First-principles data

r2SCAN meta-GGA run on zinc-blende SiGe [F-43m], Tc on Si's site, an ordered alloy, net spin 1 μB at charge 0 and 0 μB at charge -1 (remark: such values missed their lab check) finished: emission FWHM at 0 K for electron capture in charge state 0 = 0.08 eV, emission bandwidth at 0 K for hole capture by a center of charge -1 = 0.08 eV